DFT results

AuCsF₄ (Pm-3m, No. 221)
functional: G0W0 from r²SCAN (with r²SCAN's spin-orbit coupling added)
calculated direct QP gap (G₀W₀+SOC): 7.75 eV
calculated difference between the direct and fundamental band gaps (G0W0+SOC): 0.00 eV

NbCrN (P4/nmm, No. 129), spin-paired calculation
functional: r2SCAN
bulk modulus K: 299 GPa

V₁₆Cr₃O₁₈F₂ (P-1, No. 2)
functional: r²SCAN+U
largest site-resolved magnetic moment: 2.99 Bohr magnetons
spontaneous magnetization: 0.11 T
energy change from FM to the most stable non-FM ordering: -283 meV per magnetic atom

KUCu2P2 (P-3m1)
functional: PBE
formation energy: -0.51 eV/atom